First-principles data

## orthorhombic ordered Hf0.5Zr0.5O2 (space group Cmmm), Si at the Hf position, 1-in-4 replacement
SevenNet-0 (machine-learned potential) results
substitutional energy: 4.14 eV

## InGaTe2 (space group P-6m2), P substituting for Te (next to 3 Ga), 1 in 16
MACE-MPA-0+D3(BJ) (machine-learned potential) results
substitutional energy: 0.66 eV

## trigonal InGa2SbBi2 (space group P3m1), Pb at the Ga position (next to 4 Bi), 1-in-8 replacement
PET-OMAD-S (machine-learned potential) results
substitutional energy: 0.35 eV

## trigonal Ge2SbGaTe5 (space group P3m1), Zn at the Ga position, 1-in-4 replacement
rev-vdW-DF2 results
substitutional energy: 0.07 eV

## monoclinic Ni2CoRuSi8 (space group P2/m), Cu at the Ni position (site 2 of 2), 1-in-4 replacement
PET-OMat-S (machine-learned potential) results
substitutional energy: 1.38 eV

## rutile-type ruthenium dioxide, Al at the Ru position, 1-in-8 replacement
PBEsol results
substitutional energy: -4.31 eV

## beta-mercury sulfide, Te at the S position, 1-in-16 replacement
PBEsol results
substitutional energy: 0.24 eV

## GeSi5N8 (space group R-3m), O substituting for N (next to 4 Si), 1 in 16
r²SCAN+D3(BJ) results
remark: doubtful: it includes the strain energy of another functional's geometry
substitutional energy: 0.09 eV

## tetragonal Cu4RbS3 (space group P4/mmm), Se at the S position (8-fold site), 1-in-12 replacement
MACE-MPA-0 (machine-learned potential) results
substitutional energy: 0.05 eV

## monoclinic ordered Ge0.25Si0.75O2 (space group C2), Ag at the Si position (site 2 of 2), 1-in-6 replacement
LDA results
remark: doubtful: it includes the strain energy of another functional's geometry
substitutional energy: 11.28 eV

## tetragonal ordered Ga0.8Al0.2N (space group I-4), Se at the N position (next to 4 Ga), 1-in-15 replacement
MACE-MPA-0 (machine-learned potential) results
substitutional energy: 1.98 eV

## Bi3Te2S (space group P-3m1), P substituting for S, 1 in 6
r²SCAN+D3(BJ) results
substitutional energy: 1.40 eV